Simulation summary

At the HSE06 on r2SCAN geometries level, an O atom (bonded to 4 Zn; 3.10 Å from the defect) at an O vacancy holding one H (charge +1; as H on metal; the missing O was bonded to 1 In and 2 Zn; nearest metals Zn at 1.9 Å, Zn at 2.0 Å, In at 2.3 Å, Zn at 2.8 Å and Zn at 3.1 Å) in non-crystalline In–Ga–Zn oxide with [In]:[Ga]:[Zn] = 5:1:6 (remark: such values missed their lab check; a learned potential made the glass; includes a lasting rearrangement of the glass) shows a ¹⁷O quadrupolar coupling constant C_Q of -2.24 MHz.